Task: estimate the LDA result for L21 SnCo2Ti.
Answer: computed bandgap energy 0.00 eV

Q: What does HSE06 give for ordered CdS0.25Se0.75 in No. 12?
A: The computed bandgap energy is 0.42 eV.